First-principles data

Within HSE06, a Ge dangling bond (backed by three O) with added NH2 near the interface of GeO2 on Ge(001) (3.6 Å into the amorphous GeO2 from interface 2) (remark: one site in one model; a nearby site is lower; a lower state of another sort isn't counted; the site was built around H, so may be tight; a lower structure may be missing; not checked against measurements) is found to have a passivation reaction energy (negative if exothermic) exchanging atoms with N2 molecules and H2 molecules at a Fermi level at mid-gap of Ge of -2.08 eV and an E(products) − E(reactants) for passivation by NH3 yielding 1/2 H2, with εF at germanium midgap of -0.97 eV.